Simulation summary

| crystal | space group | case | method | remark | result |
|---|---|---|---|---|---|
| substitutional Si on an Hf site near the amorphous HfO2/amorphous InGaZnO4 interface | - | 2.6 Å into the amorphous HfO2 from interface 1 | HISS | one site in one model; a metastable level in HSE06; the same calculation in HSE06 missed its lab check | thermodynamic charge-state transition energy (+1/0) measured from the valence band top of amorphous InGaZnO4 1.60 eV |
| SiFCH3* → CH3* + SiF* on the Ni/Si-terminated NiSi(010) surface (b < a < c) | - | - | RPBE//rev-vdW-DF2 | - | E_a from the adsorbed reactant 0.74 eV |
| pristine (001) facet of anatase TiO2 | - | etch step HCl(g) → Cl (on 1 Ti) + H (on 1 O), with the surface's Ti-O parted (HCl splitting its H-Cl bond, starting over Ti and O), 1.28 nm² cell | HSE06-D3(BJ)//r2SCAN+rVV10 | not checked against measurements; other bonds change too; the surface is metastable, as it has a lower form | reaction energy of the same dissociation from separated reactants to the lowest-energy product found (bonding may differ from the equation) -2.47 eV |
| an extra Hf atom in amorphous NbN | - | relaxed from the largest voids, mean over sites | DFT (r2SCAN) | this method missed its lab check; a learned potential made the glass; other atoms move most in some hops; some hops don't start from their lowest state; single hops understate the barrier to diffusion | lowest barrier for a single hop 2.23 eV; saddle-point solution energy of the lowest-barrier hop vs. bulk Hf 0.60 eV |
| interstitial oxygen in amorphous indium gallium zinc oxide (In:Ga:Zn = 1:3:2) | - | mean over sites | HSE06 (relaxed in HSE06) + transition-state theory with r2SCAN prefactors | a learned potential made the glass; not checked against measurements; it may sooner change its charge at some sites; a lower hop is often missed | log10 of the lowest-barrier hop rate per second, charge -2, spare oxide ion moving on, at 100 °C 0.3; log10 of the lowest-barrier hop rate per second, charge -2, spare oxide ion moving on, at 250 °C 3.9; log10 of the lowest-barrier hop rate per second, charge -2, spare oxide ion moving on, at 400 °C 5.9 |
| lone Al atom adsorbed on W(110) with both in-plane lattice constants expanded by 3% | - | - | RPBE | the same calculation in r2SCAN+rVV10 missed its lab check on metal adatoms | energy of adsorption from the free atom (negative for stable adsorption) -3.789 eV |
| magnesia | No. 225 | Cu_i defect, charge +2, 1 unpaired electron, no free-carrier scattering | PBEsol (partly with r2SCAN force constants) + T-matrix and Boltzmann transport | the same calculation in r2SCAN missed its lab check on dopants that give free carriers; the defect's scattering is probably a little low; leaves out scattering by the defect's spin or reorientation; may not be converged in the phonon mesh; rough, as an atom is too loosely held to be harmonic; sensitive to a small gap between the defect's levels | n_defect for a 10% reduction in κ_L at 300 K 9.8e+18 cm^-3; n_defect for a 50% reduction in κ_L at 300 K 1.3e+20 cm^-3 |
| 3C-gallium(III) phosphide | - | Si_P defect, charge 0, spin 1/2, about Cs symmetry, nucleus: Si with 4 Ga at 2.36 to 2.45 Å, part of the defect and with the most spin | r2SCAN on HSE06 geometries | probably depends on the cell's size; sensitive to the k-mesh | atomic spin population (Voronoi partitioning) 0.166 electrons |